DFT results

rev-vdW-DF2 gives P2TeO7 (P-1) a ΔEf of -1.8 eV per atom. Experiment gives P2TeO7 (phase not stated) a formation enthalpy of -1925.9 kJ/mol (298 K).